Calculated properties

compound; symmetry; functional; mean atomic spin moment of europium including its induced spin density [μ_B]
PbEu2I6; R-3m; r2SCAN+U; 6.96